We ran PBE0-D3(BJ) on the gas-phase reaction Hf(iPr)Cl3 → HfHCl3 + propene (remark: not checked against measurements; the saddle lies below the separated products) and found that its HTS − H_reactants at 298 K, single step is 126.5 kJ mol⁻¹ and its STS − S_reactants at 298 K and 1 bar, single step is -14 J/(mol K).
When the gas-phase reaction Si2H6 + H2O → SiH2(SiH3)(OH) + H2 is calculated with ωB97M-V//PBE0-D3(BJ) in PySCF (remark: not checked against measurements; the barrier from the reactants' complex may be much higher), the enthalpy of activation at 298 K (one step, relative to separated reactants) is 149.6 kJ mol⁻¹.
When the gas-phase reaction BH2(NEt2) → BH + HNEt2 is calculated with ωB97M-V//PBE0-D3(BJ) (remark: not checked against measurements; the saddle lies below the separated products; the program warned about an electronic state), the HTS − H_reactants at 298 K, single step is 435.3 kJ mol⁻¹, the single-step Gibbs free energy barrier at 298 K and 1 bar is 435 kJ mol⁻¹, the single-step Gibbs free energy barrier at 500 K and 1 bar is 434 kJ mol⁻¹ and the single-step Gibbs free energy barrier at 700 K and 1 bar is 433 kJ mol⁻¹.
When the gas-phase ligand exchange PtCl2(CO)2 + SiH3N(CH3)2 → Pt(N(CH3)2)Cl(CO)2 + SiH3Cl is calculated with PBE0-D3(BJ)//ωB97X-D3(BJ) (remark: not checked against measurements), the enthalpy of activation at 298 K (singlet pathway, from separated reactants) is 43.5 kJ mol⁻¹.
We ran CCSD(T)//PBE0-D3(BJ) on the gas-phase reaction Al(C2H5)2(CH3O) → AlH(C2H5)(CH3O) + C2H4 (remark: the same calculation in ωB97M-V missed its lab check on main-group barriers) and found that its transition-state enthalpy relative to reactants at 298 K, one step is 153.1 kJ mol⁻¹.
When the gas-phase reaction SiMe3(OMe) → SiHMe3 + HCHO is calculated with CCSD(T)//PBE0-D3(BJ) (remark: not checked against measurements), the HTS − H_reactants at 298 K, single step is 319.1 kJ mol⁻¹.
When the gas-phase reaction TaF5 + H2S → TaF4(SH) + HF is calculated with CCSD(T)//PBE0-D3(BJ) (remark: not checked against measurements; the saddle lies below the separated products; the barrier from the reactants' complex may be much higher), the enthalpy of activation at 298 K (one step, relative to separated reactants) is 40.4 kJ mol⁻¹.
We ran ωB97M-V//ωB97X-D3(BJ) on the gas-phase reaction Ru(cyclo[CHCHCHCHN])(EtCp) + Si(OH)4 → Ru(OSi(OH)3)(EtCp) + cyclo[CHCHCHCHNH] (second reactant: a molecular model of a silanol, in a model with no Si-H; surface modeled: silica) (remark: not checked against measurements; the saddle lies below the separated products) and found that its enthalpy of activation at 298 K (singlet pathway, from separated reactants) is 86.5 kJ mol⁻¹.
When the gas-phase silylation SiH2Cl2 + SiH2Cl2 → SiHCl2SiHCl2 + H2 is calculated with r2SCAN-D4//ωB97X-D3(BJ) (remark: not checked against measurements), the enthalpy of activation at 298 K (singlet pathway, from separated reactants) is 248.4 kJ mol⁻¹.
When the gas-phase reaction W((CH3)3CN)2(N(CH3)2)2 → W((CH3)3CN)2(CH3NCH2) + HN(CH3)2 is calculated with ωB97M-V//PBE0-D3(BJ) (remark: this method missed its lab check on main-group barriers; the saddle lies below the separated products), the transition-state enthalpy relative to reactants at 298 K, one step is 186.1 kJ mol⁻¹.
When the gas-phase oxygen transfer Ru(C2H5)Cp(CO) + N2O → RuO(C2H5)Cp(CO) + N2 is calculated with ωB97M-V//ωB97X-D3(BJ) (remark: this method missed its lab check on activation energies), the enthalpy of activation at 298 K (singlet pathway, from separated reactants) is 127.4 kJ mol⁻¹.
When the ligand redistribution WCl₅(g) + SiH₂I₂(g) → WCl₄I(g) + SiH₂ClI(g) is calculated with PW6B95-D3(BJ)//ωB97X-D3(BJ) (remark: not checked against measurements; strong spin-orbit coupling is left out), the enthalpic barrier at 298 K from infinitely separated reactants along the doublet reaction path is 36.8 kJ mol⁻¹.
We ran PW6B95-D3(BJ)//ωB97X-D3(BJ) on the gas-phase reaction SiCl3(CH2CH2CH3) + cyclo[OSiH2OSiH2] → SiCl2(CH2CH2CH3)(OSiH2OSiH2Cl) (second reactant: a molecular model of a siloxane ring of two Si; surface modeled: silica) (remark: not checked against measurements) and found that its enthalpy of activation at 298 K (singlet pathway, from separated reactants) is 26.7 kJ mol⁻¹.
We ran optB88-vdW//PBE0-D3(BJ) on the gas-phase reaction CH3CH(OH)CH2NCH2 → CH2CHCH2NCH2 + H2O (remark: the same calculation in ωB97M-V missed its lab check on main-group barriers) and found that its transition-state enthalpy relative to reactants at 298 K, one step is 240.9 kJ mol⁻¹.
We ran ωB97M(2)//PBE0-D3(BJ) on the gas-phase reaction SnH3(iBu) → SnH4 + Me2C=CH2 (remark: not checked against measurements) and found that its HTS − H_reactants at 298 K, single step is 316.9 kJ mol⁻¹.
When the gas-phase reaction SiMe4 + H2S → SiMe3(SH) + CH4 is calculated with PBE0-D3(BJ) (remark: not checked against measurements; the barrier from the reactants' complex may be much higher), the enthalpy of activation at 298 K (one step, relative to separated reactants) is 198.8 kJ mol⁻¹ and the entropy of the transition state relative to the separated reactants at 298 K and 1 bar, single step is -137 J/(mol K).